When a neutral Zr vacancy (site 2 of 2) in MgZrTiO5 (Cm) (48-atom cell) is calculated with r²SCAN, the total spin moment ms of the cell is 4 μ_B and the largest atomic spin magnetic moment is 0.675 μ_B.

We ran r²SCAN on K substituting for Sr (site 2 of 2) in Sr4Hf3ZrO12 (P-1) (1 in 8) and found that its total spin moment ms of the cell is 1 μ_B and its largest atomic spin magnetic moment is 0.079 μ_B.

When a Ga dopant on a Sn site in At2Cl2Cs2Sn (I4/mmm, no. 139) (1-in-5 replacement) is calculated with HSE (remark: doubtful), the total spin moment ms of the cell is 1 μ_B and the largest atomic spin magnetic moment is 0.289 μ_B.

When a neutral Pd vacancy in RaPdO3 (P63mc) (30-atom cell) is calculated with r²SCAN, the total spin moment ms of the cell is 4 μ_B and the largest atomic spin magnetic moment is 0.456 μ_B.

We ran r²SCAN on an Au dopant on a Mg site in MgO3V (Cmcm, no. 63) (1-in-6 replacement) and found that its total spin moment ms of the cell is 5 μ_B and its largest atomic spin magnetic moment is 0.806 μ_B.

We ran HSE12s on Ba substituting for Cs in CsVS3 (P-1) (25% Ba) (remark: doubtful: the run may have ended in a false, metastable or unconverged electronic or spin state) and found that its total spin moment ms of the cell is 1 μ_B and its largest atomic spin magnetic moment is 1.722 μ_B.

When a Co dopant on a Zn site in ilmenite-type GeO3Zn (1-in-8 replacement) is calculated with GGA-PBEsol, the total spin moment ms of the cell is 3 μ_B and the largest atomic spin magnetic moment is 2.504 μ_B.

We ran LDA on a Te dopant on a Br site in As3BrO6Pb2 (P21/m, no. 11) (1-in-4 replacement) and found that its total spin moment ms of the cell is 0.999 μ_B and its largest atomic spin magnetic moment is 0.365 μ_B.

When As substituting for Ni in Ni3In (P63/mmc) (1 in 18) is calculated with HISS (remark: doubtful), the total spin moment ms of the cell is 11.59 μ_B.

We ran GGA-PBEsol on a neutral P vacancy defect (site 3 of 4) in In5NP4 (Cm, no. 8) (simulation box of 30 atoms) (remark: doubtful: the moment doesn't fit the electron count, so bands are partly filled on this k-mesh) and found that its total spin moment ms of the cell is 0.546 μ_B and its largest atomic spin magnetic moment is 0.033 μ_B.

We ran SCAN+rVV10 on Pt substituting for Li (site 3 of 3) in Li3TaO4 (P2/c) (1 in 12) and found that its total spin moment ms of the cell is 1 μ_B and its largest atomic spin magnetic moment is 0.604 μ_B.

When an As dopant on a Se site in a sheet of H2S2SeTh2 (1-in-4 replacement) is calculated with optB86b-vdW, the total spin moment ms of the cell is 0.998 μ_B and the largest atomic spin magnetic moment is 0.182 μ_B.

We ran r2SCAN+D3(BJ) on a neutral In-on-Se antisite (site 3 of 4) in InGa3Te2Se2 (P3m1) (48-atom cell) and found that its total spin moment ms of the cell is 1 μ_B and its largest atomic spin magnetic moment is 0.123 μ_B.

We ran r2SCAN+D3(BJ) on a neutral F vacancy (site 1 of 3) in CsY2F7 (Cmmm) (40-atom cell) and found that its total spin moment ms of the cell is 1 μ_B and its largest atomic spin magnetic moment is 0.057 μ_B.

We ran r2SCAN+rVV10 on a P dopant on a S site in MoSTe (P-6m2, no. 187) (1-in-8 replacement) (remark: doubtful) and found that its total spin moment ms of the cell is 0.234 μ_B and its largest atomic spin magnetic moment is 0.033 μ_B.

We ran r²SCAN on a Cd dopant on a Ga site in Ga2O7Ti2 (P21/c, no. 14) (1-in-8 replacement) and found that its total spin moment ms of the cell is 1 μ_B and its largest atomic spin magnetic moment is 0.566 μ_B.

We ran rVV10 on a Bi dopant on a Nb site (site 2 of 2) in MoNb2S8Sn (P3m1, no. 156) (1-in-6 replacement) (remark: doubtful) and found that its total spin moment ms of the cell is 0.812 μ_B.

We ran mTASK on a vanadium dopant on a Ti site in O6Se2Ti (R3, no. 146) (1-in-4 replacement) and found that its total spin moment ms of the cell is 1 μ_B and its largest atomic spin magnetic moment is 1.164 μ_B.

When a Te dopant on a Cu site in Cu2O2Sr (I41/amd, no. 141) (1-in-12 replacement) is calculated with r2SCAN+rVV10 (remark: doubtful), the total spin moment ms of the cell is 0.497 μ_B and the largest atomic spin magnetic moment is 0.083 μ_B.

When a neutral Ge vacancy defect (site 2 of 9) in Ge9Sn7 (P3m1, no. 156) (simulation box of 48 atoms) is calculated with GGA-PBEsol (remark: doubtful: the moment doesn't fit the electron count, so bands are partly filled on this k-mesh), the total spin moment ms of the cell is 0.570 μ_B and the largest atomic spin magnetic moment is 0.049 μ_B.

When a neutral Ac vacancy defect in Ac2MnO2Se2 (P-1, no. 2) (simulation box of 28 atoms) is calculated with r²SCAN, the total spin moment ms of the cell is 1 μ_B and the largest atomic spin magnetic moment is 4.099 μ_B.

We ran r2SCAN+rVV10 on a neutral Cl-on-Mn antisite defect in Br4Cl2MnTl2 (I4/mmm, no. 139) (simulation box of 36 atoms) and found that its total spin moment ms of the cell is 10 μ_B and its largest atomic spin magnetic moment is 3.162 μ_B.

We ran r²SCAN on Sc substituting for Te (3-fold site) in Ga2Te5 (I4/m) (1 in 20) and found that its total spin moment ms of the cell is 1 μ_B and its largest atomic spin magnetic moment is 0.301 μ_B.

When a neutral P vacancy defect (site 3 of 4) in Al4CdP4Se (R3m, no. 160) (simulation box of 40 atoms) is calculated with r2SCAN+D3(BJ)-ATM (remark: doubtful: the moment doesn't fit the electron count, so bands are partly filled on this k-mesh), the total spin moment ms of the cell is 0.778 μ_B and the largest atomic spin magnetic moment is 0.076 μ_B.

When an Al dopant on a Zn site in AsBa2NZn (P21/m, no. 11) (1-in-8 replacement) is calculated with AM05 (remark: doubtful), the total spin moment ms of the cell is 0.001 μ_B and the largest atomic spin magnetic moment is 0.000 μ_B.

We ran r2SCAN+D3(BJ) on C12Mg7Re (Cm, no. 8) (far configuration) (remark: doubtful: the moment doesn't fit the electron count, so bands are partly filled on this k-mesh) and found that its total spin moment ms of the cell is 1.333 μ_B and its largest atomic spin magnetic moment is 0.427 μ_B.

When substitutional Be in hcp Co (P63/mmc, no. 194) (1-in-36 replacement) is calculated with r2SCAN+rVV10 (remark: doubtful), the total spin moment ms of the cell is 60.45 μ_B.

We ran r²SCAN on a Hg dopant on a Na site in hexagonal elpasolite Cs2F6GaNa (1-in-4 replacement) and found that its total spin moment ms of the cell is 1 μ_B and its largest atomic spin magnetic moment is 0.357 μ_B.

When a Sc dopant on a Te site in a sheet of As2SeTe2 (1-in-24 replacement) is calculated with GGA-PBEsol, the total spin moment ms of the cell is 0.970 μ_B and the largest atomic spin magnetic moment is 0.163 μ_B.

We ran WC on a Pt dopant on an Y site in B1 NY (1-in-16 replacement) (remark: doubtful) and found that its total spin moment ms of the cell is 0.410 μ_B and its largest atomic spin magnetic moment is 0.205 μ_B.

We ran r²SCAN on a neutral Al vacancy defect (next to 1 As and 3 P) in Al3As2GaP2 (P3m1, no. 156) (simulation box of 32 atoms) (remark: doubtful: the moment doesn't fit the electron count, so bands are partly filled on this k-mesh) and found that its total spin moment ms of the cell is 1.556 μ_B and its largest atomic spin magnetic moment is 0.290 μ_B.

When a neutral Ga vacancy (site 2 of 3) in InGa3Al3N7 (R3m) (42-atom cell) is calculated with r2SCAN+rVV10, the total spin moment ms of the cell is 3 μ_B and the largest atomic spin magnetic moment is 0.615 μ_B.